Calculated properties

orthorhombic Ba$_2$S$_3$SeTi (Immm, no. 71) by r²SCAN+rVV10 → average Bader volume of Ba 27.0 Å^3, average Bader volume of Ti 8.9 Å^3, average Bader volume of Se 27.0 Å^3, average Bader volume of S 31.3 Å^3
orthorhombic tin monoxide (P2$_1$2$_1$2$_1$, no. 19) by r²SCAN shifted to the HSE06 gap → index of refraction along a at a wavelength of 589 nm 2.78, index of refraction along b at a wavelength of 589 nm 2.96, refractive index n in the crystallographic c direction at λ = 589 nm 2.92; vs experiment: SnO (P4/nmm): refractive index 2.78 (at 589 nm)
tetragonal IrMgY$_2$ (P4/mmm, no. 123), 193Ir Mössbauer spectrum by DFT-r2SCAN → Ir isomer shift relative to Ir metal 1.70 mm/s
trigonal Ba$_2$CaSe$_3$ (P$\bar{3}$m1, no. 164) by r²SCAN+rVV10 → main component V$_{zz}$ of the EFG tensor at Ba -2.58 ×10²¹ V/m², quadrupole asymmetry parameter for barium 0.00, modulus of the barium nuclear quadrupole coupling e²Qq/h 14.7 MHz, highest Ba NQR frequency 7.37 MHz, main component V$_{zz}$ of the EFG tensor at Ca 0.79 ×10²¹ V/m², quadrupole asymmetry parameter for calcium 0.00